## HClO (hypochlorous acid) in P41, No. 76
r2SCAN+D4 results
average volume per atom: 19.7 Å³ per atom